When the reaction Ru(dmbd)(CO)3 → Ru(dmbd)(CO)2* + CO (Ru(dmbd)(CO)3 = tricarbonyl(2,3-dimethylbutadiene)ruthenium) on amorphous Al2O3 surface with an OH density of 7.2 nm⁻² (1.11 nm² supercell) is calculated with rev-vdW-DF2//r²SCAN+rVV10 (remark: r2SCAN+rVV10 missed its lab check on barriers; one patch of a glass that a learned potential made; the slab has a lower form), the activation barrier from the adsorbed state is 1.63 eV and the transition-state level, with the zero of energy at the separated reactants is 0.78 eV. We ran PBEsol ΔSCF on r²SCAN+rVV10 geometries on a C atom (bonded to H, C and N, and to Rh of the surface; one of 2 alike) of intact adsorbed pyrrole on bare Rh(111) (coverage 1.01 per nm²) (remark: not checked against measurements) and found that its core-level C 1s binding-energy shift (relative to C bonded to H, N and C in gaseous pyrrole, after adding the adsorbate-free surface's work function) is -0.17 eV. When a free-standing (001) film of 7 cation layers cut from polar orthorhombic (Pca21) Hf0.5Zr0.5O2 (polar axis c, Hf and Zr in alternate planes, bare, faces named by its polarization as cut) is calculated with LDA on r²SCAN+rVV10 geometries (remark: not checked against measurements; the film left that phase as it relaxed, and what it became depends on the search), the slab energy in excess of the bulk crystal divided by the total area of both surfaces is 1.953 J/m2, the E − E(bulk monoclinic P21/c) is 504.5 meV per cation and the vacuum level offset ΔE_vac (positive polar face minus negative polar face) is 0.09 eV. When the reaction Br* + H* → HBr(g) (recombinative desorption) at two bonded surface atoms (Ge-Br and Sn-H) on otherwise H-covered Ge(110) (1.36 nm² cell) is calculated with transition-state theory on rev-vdW-DF2//r²SCAN+rVV10 (remark: r2SCAN+rVV10 missed its lab check on barriers; the products lie above the transition state), the log₁₀ of the first-order rate constant for barrier crossing at 300 °C, in s⁻¹ is 1.2, the log₁₀ of the first-order rate constant for barrier crossing at 400 °C, in s⁻¹ is 2.9 and the log₁₀ of the first-order rate constant for barrier crossing at 500 °C, in s⁻¹ is 4.2. When the aqueous complexation reaction [Zn(NH3)2(H2O)4]2+ + NH3 = [Zn(NH3)3(H2O)3]2+ + H2O is calculated with DLPNO-CCSD(T)/CBS//B3LYP-D4 plus ωB97M-V/SMD solvation with no outer waters (remark: the same calculation in ωB97M-V/SMD missed its lab check; the method's mean absolute error on like measurements is 9.5 log units), the log K for binding at 25 °C is 4.4. When the reaction Mo(CO)5* + H2 → Mo(CO)4(H2)* + CO on Cu2O(100) with 5.6 bridging OH per nm² (a model of copper's native oxide), carrying the product of Mo(CO)6 → Mo(CO)5* + CO (in-plane cell area 1.43 nm², pressure of the gas 10 Pa) is calculated with transition-state theory on r²SCAN+rVV10 (remark: not checked against measurements; a lower path may exist; the ligand could probably leave far faster unaided), the base-10 logarithm of the Arrhenius A factor for reaction from the adsorbed precursor state in s⁻¹ at 250 °C is 13.0 and the log k (base 10, k in s⁻¹) for the surface reaction from the adsorbed state at 250 °C is 1.8. We ran DFT-PBEsol on C atoms randomly occupying interstitial sites in NiSi (space group Pnma, No. 62) (defect-to-lattice-site ratio 12.0:100, DFT site search used to set the initial position) (remark: the interstitials may not be on their most stable site; a cell changed shape, which a film might not allow; not fully relaxed) and found that its typical nearest-neighbour C–C separation is 3.50 Å, its typical distance d(C–Ni) to the closest Ni atom is 1.94 Å, its typical distance d(C–Si) to the closest Si atom is 1.85 Å, its typical nearest-neighbour Ni–Ni separation is 2.59 Å, its typical distance d(Ni–Si) to the closest Si atom is 2.27 Å and its typical nearest-neighbour Si–Si separation is 2.63 Å. When the reaction SiMe2Cl2 → SiC2H6Cl* + Cl* (SiMe2Cl2 = dichlorodimethylsilane) on amorphous Si3N4 with surface densities of 4.3 NH2 and 4.3 NH per nm² (in-plane cell area 1.16 nm², pressure of the gas 10 Pa) is calculated with transition-state theory on ωB97M-V//r²SCAN+rVV10 (remark: r2SCAN+rVV10 missed its lab check on sticking probabilities; its edge-sharing tetrahedra may be unusually reactive; one patch of a glass that a learned potential made; the product can fall back, so it assumes a further step that takes 1 s; the slab has a lower form; with estimated vibrations), the log10 of the net rate per site in s⁻¹ at 150 °C, ignoring competing reactions is -5.0, the log10 of the net rate per site in s⁻¹ at 250 °C, ignoring competing reactions is -6.6, the log10 of the net rate per site in s⁻¹ at 350 °C, ignoring competing reactions is -7.7 and the log10 of the net rate per site in s⁻¹ at 450 °C, ignoring competing reactions is -8.6. When the C_Si defect near the polar-face SiO2/4H-SiC interface (0.8 Å into the 4H-SiC from interface 1, the Si face, (0001), of 4H-SiC against SiO2, at a site bonded to 3 C + 1 O) is calculated with hybrid DFT (HSE06) (remark: one site in one model; shallow levels aren't counted; includes a wider rearrangement of the stack), the stable charge state at the VBM of 4H-SiC is 2 e and the equilibrium defect charge with EF aligned to the bottom of the conduction band of 4H-SiC is -2 e. When polar orthorhombic (Pca21) HfO2 ((101) film at -1% in-plane biaxial strain, single-domain switching, polar and nonpolar (spacer) layers trading places) is calculated with HSE06 on r²SCAN+rVV10 geometries (remark: not checked against measurements; may be too low, as this method's own top may lie elsewhere), the ΔEsw (switching barrier) is 31.4 meV per formula unit. We ran DFT (r2SCAN) on an O atom (bonded to 3 Ga; to 1 In and 3 Ga without the defect; 3.89 Å from the defect) at interstitial H (charge -1; as a hydroxyl; nearest metals Ga at 2.3 Å, Ga at 2.5 Å, In at 2.7 Å, Ga at 2.9 Å and In at 3.1 Å) in amorphous In-Ga oxide (In:Ga = 1:2) (remark: not checked against measurements; a learned potential made the glass; metals trap two of the electrons, and in HSE06 such forms are almost never as stable as charge +1; without the cell's charged background, about 0.2 eV higher per unit of positive charge; with the core hole its sign may differ) and found that its ΔEB(O 1s, initial state) with respect to the pristine-film O average is -0.05 eV and its defect-induced initial-state shift in the O 1s binding energy of the same atom is -0.24 eV. When CH2CC adsorbed on Mo(321) is calculated with optB88-vdW//rev-vdW-DF2 (remark: the same calculation in rev-vdW-DF2 missed its lab check), the ΔE_form (ref. CH4(g) and H2(g)) is 2.17 eV. When Li adatom on free-standing 1L 1H-WSe2 with one top-face Se atom exchanged for O (adatom arriving from the upper side, at its relaxed position) is calculated with r²SCAN+rVV10, the Bader charge of Li is 0.92 e, the minimum Li–O separation is 1.83 Å, the minimum Li–Se separation is 2.67 Å and the minimum Li–W separation is 2.85 Å. We ran DFT (r2SCAN) on wurtzite GaN with 25% Sc on the cation sublattice ((0001) film, biaxial strain ε = -3%, one quasi-random cation arrangement in a Ga36Sc12N48 cell) (remark: not checked against measurements) and found that its clamped static relative permittivity perpendicular to the c axis is 9.95 and its clamped static relative permittivity along the c axis is 11.44. When Br on Se's site in γ-InSe (space group R3m) (on the 3a site with 3 In neighbours at a mean 2.65 Å, in the growth that favours it most, with chemical potentials relative to the elements of -1.27 eV for Br and -1.1 eV for Se) is calculated with r²SCAN+rVV10 with HSE06 band edges + a hydrogenic model with r²SCAN's band mass (remark: not checked against measurements), the formation energy (charge 0, Fermi level at VBM) is 1.12 eV. When one H2O molecule on free-standing monolayer h-BN with a ten-atom hole (two fused rings) whose 8 rim atoms each carry one H (the relaxed defect's two sides differ, and one is called the upper) is calculated with HSE06-D3(BJ) on r²SCAN+rVV10 geometries (remark: r2SCAN+rVV10 missed its lab check on the few such cases measured; bonds of the sheet break open; the molecule pulls one of the sheet's atoms from its place; H2 comes free of the sheet; one such state, which may not be the lowest), the energy relative to the free gas (dissociated) is -0.82 eV. When a C atom (in CF2O; bonded to 2 F and O, and to O of the surface) of reacted COF2 (turned into CHF2O2 (with OH from the slab, on Si)) on hydroxylated α-cristobalite SiO2(101) (single silanols, 4.9 OH/nm²) (0.61 nm⁻² coverage) is calculated with r²SCAN+rVV10 (remark: other products may be lower), the shortest C–F bond length is 1.34 Å, the length of the longest carbon–fluorine bond is 1.36 Å, the C–O bond length is 1.36 Å, the carbon–oxygen bond distance to the surface is 1.35 Å and the vertical offset Δz from the highest non-H atom of the pre-adsorption surface is 0.8 Å. We ran hybrid DFT (HSE06) on N incorporated on the O sublattice adjacent to a H interstitial (N_O–H_i) in monoclinic ZrO2 (charge -1, spin 1/2, on the O site with 3 Zr at a mean 2.09 Å, about C1 symmetry, nucleus: Zr with 7 O at 2.09 to 2.27 Å, 3.3 Å from the atom with the most spin) (remark: not checked against measurements; this charge is never the stable one) and found that its CQ(⁹¹Zr) is -16.0 MHz and its η is 0.32. We ran r²SCAN+rVV10 on a parallel-plate capacitor of wurtzite-type AlN(0001) with both Ag(110) plates grounded (single-domain film of 8 cation layers, abrupt interfaces, fcc-Ag coherently strained to the film) (remark: the same calculation in HSE06 missed its lab check; the electrode is strained by up to 7.0%; an electrode reconstructed) and found that its electron SBH at the interface on the tail side of the polarization vector is 3.97 eV, its Φn (P pointing toward the interface) is 2.55 eV, its hole barrier Φh at the interface with negative bound polarization charge is 0.92 eV and its hole barrier Φh at the interface with positive bound polarization charge is 2.34 eV. When aniline adsorbed on a free monolayer of WS2 (coverage 0.72 per nm², intact) is calculated with ωB97M-V//r²SCAN+rVV10 (remark: not checked against measurements), the binding energy to the surface (negative if bound) is -0.74 eV. When the adsorbed S atom on suspended single-layer penta-PdS2 is calculated with rev-vdW-DF2, the lowest-energy charge state for a mid-gap Fermi level is 0.00 e. We ran DFT (r2SCAN) on As on Ga's site in α-Ga2O3 (space group R-3c) (neutral) and found that its distance of the arsenic atom from its nominal lattice position is 0.03 Å. When an In atom (bonded to 5 O; to 6 O without the defect; 3.51 Å from the defect) at an O vacancy holding two H (charge 0; as two H on metals; the missing O was bonded to 1 In, 1 Ga and 1 Zn; nearest metals Zn at 1.9 Å, Ga at 1.9 Å, In at 2.3 Å, Zn at 3.4 Å and Zn at 3.5 Å) in amorphous mixed oxide of indium, gallium and zinc in the atomic proportions 5:1:6 is calculated with HSE06 on r²SCAN geometries (remark: such values missed their lab check, which had only other elements; a learned potential made the glass; the sign means little, as η is near 1), the indium-115 quadrupolar coupling C_Q is 215 MHz. We ran r²SCAN-D4//ωB97X-D3(BJ) on the gas-phase reaction e + NbF5(C2H4) → C2H4⁺ + NbF5 + 2e (remark: not checked against measurements) and found that its thermodynamic threshold energy at 0 K is 10.53 eV.